DFT results

tetragonal Ac2OsSiAs [P4/nmm] was studied in r2SCAN, where its theoretical density equals 9.02 g/cc, its energy relative to competing phases equals 32 meV/atom, its cohesive energy (E_coh) equals 5.59 eV/atom and its D(EF) equals 0.41 per eV per atom.